Calculated properties

When an O atom (bonded to 1 In, 1 Ga and 1 Zn; to 1 In, 1 Ga and 2 Zn without the defect; 3.47 Å from the defect) at an O vacancy holding one H (charge +1; as H on metal; the missing O was bonded to 1 In and 2 Zn; nearest metals Zn at 1.8 Å, In at 2.2 Å, Zn at 2.3 Å, In at 2.8 Å and Ga at 3.1 Å) in a-InGaZnO$_4$ (cooling rate 270 K/ps) is calculated with HSE06 on r²SCAN geometries (remark: such values missed their lab check; a learned potential made the glass; includes a lasting rearrangement of the glass), the ¹⁷O QCC (C_Q) is 4.16 MHz.